Compound & Case & Theory & Remark & Result \\
\hline
clean W(110) & (cyclopentadienyl)tris(dimethylamido)hafnium adsorbed on a full inhibitor layer of butylphosphonic acid (bound by BuPO3H2 → PC4H10O3* + ½ H2; 5.4 per nm²), 1.48 nm² cell & transition-state theory on r2SCAN+rVV10 & not checked against measurements; with estimated vibrations & log10 of the rate constant for non-dissociative desorption in s⁻¹ at 150 °C 12.2 \\
Cu native-oxide surrogate, Cu₂O(100) with 5.6 bridging OH per square nanometer & tetrakis(dimethylamido)hafnium adsorbed on a full inhibitor layer of butylphosphonic acid (bound by BuPO3H2 + OH* → PC4H10O3* + H2O; 5.6 per nm²), less one molecule per cell,, 1.43 nm² cell & transition-state theory on HSE06-D3(BJ)//r2SCAN+rVV10 & not checked against measurements; the reference layer relaxed to a lower form; with estimated vibrations & log10 of the rate constant for non-dissociative desorption in s⁻¹ at 150 °C 11.7 \\
β-Si3N4(0001) with 6.0 OH and 6.0 NH per nm², carrying the product of O-H* + MoO2(acac)2 → O-MoO2(acac)* + Hacac & H2 adsorbed, 1.50 nm² cell & transition-state theory on optB88-vdW//r2SCAN+rVV10 & not checked against measurements; the slab has a lower form & log10 of the rate constant for non-dissociative desorption in s⁻¹ at 150 °C 12.7; log10 of the rate constant for non-dissociative desorption in s⁻¹ at 250 °C 12.6; log10 of the rate constant for non-dissociative desorption in s⁻¹ at 350 °C 12.5; log10 of the rate constant for non-dissociative desorption in s⁻¹ at 450 °C 12.4 \\
clean Ru(0001) & tetrakis(dimethylamido)titanium adsorbed on a full inhibitor layer of bis(dimethylamino)dimethylsilane (bound by SiMe2(NMe2)2 → SiC6H17N2* + ½ H2; 1.9 per nm²), 1.57 nm² cell & transition-state theory on r2SCAN+rVV10 & not checked against measurements; with estimated vibrations & log10 of the rate constant for non-dissociative desorption in s⁻¹ at 150 °C 11.9 \\
amorphous SiO₂ with 4.1×10¹⁴ OH/cm² & (2,4-dimethylpentadienyl)(ethylcyclopentadienyl)ruthenium adsorbed on a full inhibitor layer of (dimethylamino)trimethylsilane (bound by SiMe3(NMe2) + H* → SiC3H9* + C2H7N; 2.8 per nm²), 1.45 nm² cell & transition-state theory on ωB97M-V//r2SCAN+rVV10 & not checked against measurements; one patch of a glass that a learned potential made; the slab has a lower form; with estimated vibrations & log10 of the rate constant for non-dissociative desorption in s⁻¹ at 150 °C 11.4; log10 of the rate constant for non-dissociative desorption in s⁻¹ at 250 °C 12.8 \\
amorphous HfO2 with 6.7 OH per nm² & (cyclopentadienyl)tris(dimethylamido)hafnium adsorbed on a full inhibitor layer of hexanethiol (bound by HexSH + OH* → C6H13S* + H2O; 4.2 per nm²), 1.19 nm² cell & transition-state theory on r2SCAN+rVV10 & not checked against measurements; one patch of a glass that a learned potential made; with estimated vibrations & log10 of the rate constant for non-dissociative desorption in s⁻¹ at 150 °C 12.2 \\
H-terminated Si(100)-(2×1), one H per surface dimer atom & Si2H6 adsorbed, 1.18 nm² cell & transition-state theory on r2SCAN+rVV10 & not checked against measurements & log10 of the rate constant for non-dissociative desorption in s⁻¹ at 150 °C 12.8 \\
amorphous TiO₂ with 4.1×10¹⁴ OH/cm² & MoO2Cl2 adsorbed on a full inhibitor layer of (dimethylamino)trimethylsilane (bound by SiMe3(NMe2) + H* → SiC3H9* + C2H7N; 3.4 per nm²), 1.46 nm² cell & transition-state theory on HSE06-D3(BJ)//r2SCAN+rVV10 & not checked against measurements; one patch of a glass that a learned potential made; with estimated vibrations & log10 of the rate constant for non-dissociative desorption in s⁻¹ at 250 °C 11.9; log10 of the rate constant for non-dissociative desorption in s⁻¹ at 400 °C 12.9 \\